{"formula": "an O dangling bond (backed by two Al) with added H near the interface of amorphous Al2O3 on monolayer MoS2", "case": "2.0 Å into the amorphous Al2O3 from interface 2", "xc": "r2SCAN+rVV10", "remark": "one site in one model; shallow levels aren't counted; a lower structure may be missing; a lower state of another sort isn't counted", "stable charge across the gap of monolayer MoS2 [e]": 0.00}
{"formula": "O vacancy near the interface of amorphous HfO2 on monolayer MoS2", "case": "2.1 Å into the amorphous HfO2 from interface 1, at a site bonded to 3 Hf", "xc": "TASK", "remark": "one site in one model; shallow levels aren't counted; a lower structure may be missing", "stable charge across the gap of monolayer MoS2 [e]": 2}